{"compound": "Bi2 Mg1 Sr2", "space_group": "#36", "system": "(100) facet, thickness t = 4.9 Å", "method": "HSE06", "electron affinity [eV]": 3.21}
{"compound": "molybdenum(IV) oxide", "system": "(111) thin film, thickness ≈ 8 Å, S substituted for the outermost O", "method": "MGGAC", "remark": "doubtful", "electron affinity [eV]": 5.87}